Calculations on BePb₃Te₃S (R3m) with r²SCAN yield a density of 6.320 g/cm³, a mean distance to the nearest neighbour of 2.553 Å, a lattice constant a of 8.617 Å, a lattice constant c of 12.82 Å and a mean distance from the Pb site to its 4 nearest neighbours of 3.073 Å.
With PET-OMat-S (machine-learned potential), we obtain for SrIr₄P₃ (P4/mmm) an elastic constant C44 of 12.85 GPa and a Poisson's ratio (Hill average) of 0.344.
Calculations on LaLiCdAs2 (P3m1) with PBEsol yield an electron effective mass of 0.43 electron masses.
With PBEsol, we obtain for Cr3Co13 (Amm2) (remark: doubtful) a density of 9.300 g/cm³, a mean distance to the nearest neighbour of 2.406 Å, a lattice constant a of 6.898 Å, a lattice constant b of 6.892 Å, a lattice constant c of 6.926 Å and a mean distance from the Co site to its 12 nearest neighbours of 2.442 Å.
Experimentally, unstrained Cu2Te (hexagonal) has a band gap of 1.1 eV (300 K, direct, uncertain). Calculations on Cu₂Te (copper(I) telluride) (Cmcm) (+1% biaxial strain in the (010) plane) with HSE06+D3(BJ) yield a theoretical band gap of 0.00 eV.
Calculations on MnFe (P6mm) with rSCAN (remark: doubtful: it includes the strain energy of another functional's geometry) yield an energy relative to the P-3m1 order of -387.8 meV/atom.
Calculations on NaCoRhF₆ (P312) with PBEsol yield a volume of 13.1 Å³ per atom.
With evGW0@r2SCAN, we obtain for vacancy-ordered double perovskite rubidium hexachloroplatinate (+1% biaxial strain in the (001) plane, other dimensions held) a theoretical band gap of 4.87 eV.